{"compound": "HfMo2Ti2S5Se5", "space_group": "Cm", "method": "rVV10", "remark": "doubtful: the cell and its end members may not have kept one structure", "ΔE_mix vs. Cm Hf3Ti2S5Se5 and Cm Mo3Ti2S5Se5 [meV/atom]": 57.16}